CrTa₄NbB₆ (No. 10) by r2SCAN → bulk modulus 256 GPa
RbFeF6 (R-3m) by r2SCAN → bulk modulus 21 GPa
YNiIn (No. 62) by PET-OMat-S (machine-learned potential) → bulk modulus 85 GPa
zinc pyroarsenate (No. 2) by MACE-MPA-0 (machine-learned potential) → bulk modulus 97 GPa
Pt₃RuNi₄ (No. 25) by MACE-MPA-0 (machine-learned potential) → bulk modulus 231 GPa
C₇H₈N₄Te (No. 4) by r2SCAN+D3(BJ) → bulk modulus 6 GPa
Pt₅Au₃ (No. 166) by EAM (force field) → bulk modulus 232 GPa
CoPt6Cu5 (Immm) by EAM (force field) → bulk modulus 201 GPa
SnGe₃P₄ (No. 166) by PET-OMAD-S+D3(BJ) (machine-learned potential) → bulk modulus 49 GPa
Cu₃AsS₄ (No. 121) by PET-OMAD-S (machine-learned potential) → bulk modulus 82 GPa
half-Heusler ZrPdPb (No. 216) by EAM (force field) → bulk modulus 85 GPa
Ti₂NiAl₃ (No. 166) by r2SCAN → bulk modulus 139 GPa